Formula; Case; Method; Remark; out-of-plane electronic polarisability per unit area over ε_0 (gradient of the potential step against field) [Å]
α-In2Se3-type monolayer of Ga2Se3 in its polar form; the polar form is taken with its fourfold metal below and sixfold above, in an applied vertical field D/ε0, positive upward, atoms held fixed; r2SCAN+rVV10; not checked against measurements; 8.08
4-layer stack of BN in Ab Bc Ab Bc stacking; stacking listed bottom to top, anions in uppercase, under an out-of-plane electric field D/ε0, positive pointing up, fixed atomic positions; HSE06 on r2SCAN+rVV10 geometries; not checked against measurements; 8.06
bilayer MoSSe with the S–S interface (Se–Mo–S/S–Mo–Se) and AbA BcB stacking; stacking listed bottom to top, anions in uppercase, under an out-of-plane electric field D/ε0, positive pointing up, fixed atomic positions; DFT-LDA; not checked against measurements; 10.83
4-layer MoS2 with AbA BcB AbA BcB stacking; stacking listed bottom to top, anions in uppercase, under an out-of-plane electric field D/ε0, positive pointing up, fixed atomic positions; rev-vdW-DF2; not checked against measurements; 20.94
nanosheet of InSe with 3 quadruple layers arranged as AbbA BccB CaaC; stacking listed bottom to top, anions in uppercase, under an out-of-plane electric field D/ε0, positive pointing up, fixed atomic positions; r2SCAN+rVV10; not checked against measurements; 21.62
antiparallel bilayer HfSe2 with AbC AcB stacking; stacking listed bottom to top, anions in uppercase, under an out-of-plane electric field D/ε0, positive pointing up, fixed atomic positions; rev-vdW-DF2; not checked against measurements; 10.57
a 4-layer stack of H-MoTe2 in AbA BcB CaC AbA stacking; sites lettered from the bottom, anions in capitals, in an applied vertical field D/ε0, positive upward, atoms held fixed; HSE06 on r2SCAN+rVV10 geometries; not checked against measurements; 25.01
a 4-layer stack of WS2 in AbA BcB CaC AbA stacking; sites lettered from the bottom, anions in capitals, in an applied vertical field D/ε0, positive upward, atoms held fixed; HSE06 on r2SCAN+rVV10 geometries; not checked against measurements; 20.18
antiparallel bilayer ZrSe2 with AbC AcB stacking; stacking listed bottom to top, anions in uppercase, under an out-of-plane electric field D/ε0, positive pointing up, fixed atomic positions; HSE06 on r2SCAN+rVV10 geometries; not checked against measurements; 10.25
an antiparallel bilayer of HfS2 in AbC AcB stacking; sites lettered from the bottom, anions in capitals, in an applied vertical field D/ε0, positive upward, atoms held fixed; HSE06 on r2SCAN+rVV10 geometries; not checked against measurements; 9.19
4-layer WSe2 with AbA BcB AbA BcB stacking; stacking listed bottom to top, anions in uppercase, under an out-of-plane electric field D/ε0, positive pointing up, fixed atomic positions; r2SCAN+rVV10; not checked against measurements; 22.20
antiparallel bilayer SnS2 with AbC AcB stacking; stacking listed bottom to top, anions in uppercase, under an out-of-plane electric field D/ε0, positive pointing up, fixed atomic positions; rev-vdW-DF2; not checked against measurements; 9.84
bilayer GaS (parallel, AbbA BccB stacking); stacking listed bottom to top, anions in uppercase, under an out-of-plane electric field D/ε0, positive pointing up, fixed atomic positions; r2SCAN+rVV10; not checked against measurements; 12.41
an antiparallel bilayer of MoSe2 on WSe2 in AbA CbC stacking; sites lettered from the bottom, anions in capitals, strained to a common lattice, in an applied vertical field D/ε0, positive upward, atoms held fixed; rev-vdW-DF2; not checked against measurements; 11.37
CuInP2S6-type monolayer of CuInP2S6 in its polar form; the polar form is taken with its dipole pointing up, in an applied vertical field D/ε0, positive upward, atoms held fixed; DFT-LDA; not checked against measurements; 5.17
parallel-stacked bilayer MoSi2N4 (AbBcBbA BcCaCcB); stacking listed bottom to top, anions in uppercase, under an out-of-plane electric field D/ε0, positive pointing up, fixed atomic positions; r2SCAN+rVV10; not checked against measurements; 15.39